{"formula": "Ti2GaC", "sg": "R3m", "xc": "MACE-MPA-0 (machine-learned potential)", "lowest optical phonon at the zone centre (negative if imaginary) [cm⁻¹]": 108.5}